Within r2SCAN+rVV10, a surface Pd atom (bonded to H and 9 Pd; level with the adsorbate-free surface's top heavy atom; one of 8 alike) beside reacted Si2H6 (split into 2 × SiH (on Pd) and 4 × H (on Pd)) on bare Pd(111) surface (adsorbed at an areal density of 0.95/nm²) (remark: other products may be lower) is found to have a Pd–H bond length of 1.76 angstrom, a smallest bonded Pd–Pd distance of 2.70 angstrom and a longest Pd–Pd bond of 2.78 angstrom.